According to TM, Cd4S3Te (space group Pm) has a formation energy of -0.51 eV/atom.
According to DFT-HSE06, Ga$_4$YSr (space group I$\bar{4}$m2) has a calculated band gap of 0.00 eV.
At the DFT-r2SCAN level, Sr$_2$N$_2$Cl (space group C2/c) (-3% biaxial strain in the (001) plane) shows a lattice constant a of 14.21 Å, a lattice constant b of 3.981 Å, a lattice constant c of 6.916 Å, a density of 4.152 g/cm³, a mean distance to the nearest neighbour of 2.060 Å and a shortest distance from N to its first shell of neighbours of 1.310 Å.
At the DFT-PBEsol level, ordered Cd$_{0.25}$Hg$_{0.5}$Zn$_{0.25}$Te (space group Pmm2) shows a lowest optical phonon at the zone centre (negative if imaginary) of 24.11 cm⁻¹.
At the DFT-r2SCAN level, AlZnPdRh (space group P4mm) (at 6 GPa) (remark: without LO-TO splitting) shows a highest zone-center phonon frequency of 350 cm-1.
At the DFT-PBEsol level, LiAuRb$_2$Se$_2$ (space group C2/m) shows a lowest optical phonon at the zone centre (negative if imaginary) of 25.14 cm⁻¹, a mean electronic relative permittivity of 3.916 and a long-wavelength refractive index (mean over directions) of 1.979.
At the DFT-HSE06 level, Ga$_3$AgBa (space group I4mm) (+0.8% biaxial strain in the (001) plane) (remark: without LO-TO splitting) shows a highest zone-center phonon frequency of 162 cm-1.
At the DFT-HSE06 level, ordered Sr$_{0.75}$Ca$_{0.25}$F$_2$ (space group I4/mmm) shows a volume of 15.7 Å³/atom.
At the DFT-r2SCAN level, AlB2-type NbB2 (space group P6/mmm) (+0.8% biaxial strain in the (10-10) plane) shows a density of states within about 0.2 eV of the Fermi level of 0.338 states/eV per atom, a mean Fermi velocity of 8.427 10⁵ m/s, an energy relative to the unstrained cell of 2.310 meV/atom and a mean in-plane stress, positive in tension of 4.991 GPa.
According to rVV10, Re₂SSeTe₂ (space group P3m1) (remark: doubtful) has a net magnetic moment of 0.04 μB/atom.
At the WC level, AlKS$_2$ (space group R$\bar{3}$m) shows a calculated smallest direct gap of 3.091 eV.
At the r²SCAN+D3(BJ)-ATM level, Zn$_3$BeSTe$_3$ (space group R3m) shows a mean electron effective mass of 0.26 m_e.
At the DFT-r2SCAN level, KAsF$_4$ (space group C2) (+1.5% biaxial strain in the (001) plane) shows a lattice constant b of 4.611 Å, a lattice constant c of 6.062 Å, a density of 3.048 g/cm³, a mean distance to the nearest neighbour of 1.982 Å, a longest distance from As to its first shell of neighbours of 1.926 Å and a strain normal to the (001) plane of -1.632 %.
According to MS-PBEl, Al$_6$WNbNi$_4$ (space group C2/m) has a formation energy of -0.38 eV/atom.
According to DFT-PBEsol, CuNiSc (space group Imma) has a formation energy of -0.39 eV/atom.
At the DFT-PBEsol level, Sn$_3$PbSeS$_3$ (space group Amm2) shows a formation energy of -0.48 eV/atom.
According to DFT-PBEsol, ordered In$_{0.5}$Ga$_{0.375}$Al$_{0.125}$P (space group P$\bar{4}$m2) has a volume of 22.7 Å³/atom.
According to vdW-DF3-opt2, Li$_5$NCl$_2$ (space group R$\bar{3}$m) has a formation energy of -1.27 eV/atom.
At the DFT-HSE06 level, SnCaP$_2$ (space group I$\bar{4}$2d) shows a calculated band gap of 2.12 eV.
According to PET-OMAD-S (machine-learned potential), In$_2$GaSb$_3$ (space group P3m1) (remark: without LO-TO splitting) has a highest zone-center phonon frequency of 201 cm-1.
At the DFT-PBEsol level, K$_2$AsF$_5$ (space group I4mm) shows a mean electron effective mass of 1.25 m_e.
At the DFT-HSE06 level, Ti2Pt2GeSi (space group P-4m2) (-2.4% biaxial strain in the (001) plane) shows a calculated smallest direct gap of 1.527 eV.
According to optB88-vdW, GeSbTe$_3$ (space group R3m) (-0.8% uniaxial strain along [1-100]) has a volume of 31.1 Å³/atom.
At the PET-OMat-S (machine-learned potential) level, ordered In$_{0.6}$Ga$_{0.4}$P$_{0.8}$Sb$_{0.2}$ (space group R3m) shows a lowest optical phonon at the zone centre (negative if imaginary) of 28.94 cm⁻¹.